Computed values

At the HSE06 level, tetragonal AuCo2MnN [#123] shows a net moment of 1.50 μB per atom.
According to LDA, tetragonal PdNiSi4 [#123] has a volume of 14.3 Å³ per atom.